When NiWO₄ [P2/c] is calculated with revPBE+D3 (remark: D3 may have made this false), the electronic dielectric constant is 8.23.
We ran HSEsol on perovskite NdScO₃ and found that its orientation-averaged shear modulus G is 93.2 GPa, its aggregate Young's modulus is 239 GPa, its isotropic Poisson ratio ν is 0.284, its C11 is 306 GPa, its C12 is 123 GPa and its C13 is 140 GPa.